Computed values

With r2SCAN+D3(BJ), we obtain for an isolated sheet of InGaSSe (R3m) (1 ML) (remark: doubtful) an ionization energy of 6.68 eV.

With DFT-PBE, we obtain for the (100) surface of rutile MoO2 (P42/mnm) (7.0 Å film) a surface formation energy of 1.25 J/m².

With DFT (LDA), we obtain for a sheet of Al2SeS (P63mc) (2 layers) a theoretical VBM–CBM gap of 1.57 eV.

Calculations on the (010) surface of Cs2ZrPAs (Immm) (5.3 Å film) with DFT-PBE yield a DOS within ~0.2 eV of E<sub>F</sub> of 0.955 states/eV per atom.

With DFT-PBEsol, we obtain for MoReS<sub>2</sub>Te<sub>2</sub> (Imm2) a DOS within ~0.4 eV of E<sub>F</sub> of 0.418 states/eV per atom.

Calculations on the neutral Y self-interstitial in A-type yttrium sesquioxide (P-3m1) (30-atom host supercell, Y-rich regime) with DFT-PBEsol yield an energy of formation of 5.40 eV.

With DFT-PBE, we obtain for the (110) surface of IrNi2Au (Pmmm) (6.5 Å film) (remark: doubtful) a net magnetic moment μ of 0.48 μB per atom.

Calculations on an isolated sheet of brucite-type H<sub>2</sub>FeO<sub>2</sub> (3-layer) with vdW-DF yield an E<sub>vac</sub> − E<sub>CBM</sub> of 1.50 eV.